Calculated properties

crystal	system	theory	remark	binding energy of the Ru 3d5/2 photoemission line (zero at the Fermi level, calibrated using one measured line) [eV]	ruthenium 3d5/2 core-electron binding energy shift (ΔCEBE) from the same level in the substrate [eV]
Ru(0001) surface with a monolayer of hydrogen adsorbed at fcc hollow sites	surface Ru atom (bonded to 2 H and 9 Ru, and to 2 C of the adsorbate; 0.2 Å above the adsorbate-free surface's top heavy atom) beside intact adsorbed C2H2, θ = 0.99 nm⁻²	RPBE ΔSCF on r²SCAN+rVV10 geometries	at best metastable, as a reacted form is lower; a bond of the surface opens	279.99	-0.01